Computed values

## Cd7STe6 in R3m
r2SCANh results
calculated widest gap near the Fermi level: 1.293 eV
calculated gap between filled and empty levels: 1.293 eV

## BaSrGa4O8 in Imm2
MS1 results
calculated widest gap near the Fermi level: 3.695 eV
calculated gap between filled and empty levels: 3.695 eV

## LiPbBr3 in P2_1/m
DD-RSH-CAM results
calculated widest gap near the Fermi level: 4.976 eV
calculated gap between filled and empty levels: 4.976 eV

## ordered In0.75Ga0.25Te0.5Se0.5 in R3m, neutral Se_Te center (site 1 of 2), 32-atom simulation cell
HSE06+D3(BJ) results
calculated widest gap near the Fermi level: 0.573 eV
calculated gap between filled and empty levels: 0.573 eV

## InGa2Al3P6 in P-4m2, neutral Ga_Al center (site 1 of 2), 24-atom simulation cell
DFT-LDA results
calculated widest gap near the Fermi level: 1.478 eV
calculated gap between filled and empty levels: 1.478 eV

## LaCuW2O8 in P-1, P_O center (site 7 of 8), sublattice concentration 1/16
BEEF-vdW results
remark: doubtful
calculated widest gap near the Fermi level: 0.825 eV

## ordered W0.75Mo0.25S1.25Te0.75 in P1
HSE06+D3(BJ) results
calculated widest gap near the Fermi level: 1.148 eV
calculated gap between filled and empty levels: 1.148 eV

## Cd5Zn2Se2Te5 in R3m, S_Te center (site 1 of 5), sublattice concentration 1/15
HSE12 results
calculated widest gap near the Fermi level: 1.434 eV
calculated gap between filled and empty levels: 1.434 eV